Simulation summary

Ba2LaRuO6 [#2] by DFT-r2SCAN → net spin moment 0.3 μB/atom
CuAlF6 [#147], -2.4% biaxial strain in the (0001) plane, other dimensions held by DFT-r2SCAN (remark: doubtful) → net spin moment 0.1 μB/atom
RbCrSe2 [#166], spins up-down-up-down by PBEsol+SOC → net spin moment 0.0 μB/atom
SrFeCr2O8 [P-3m1], +2% uniaxial strain along [11-20] by DFT (LDA) → net spin moment 0.3 μB/atom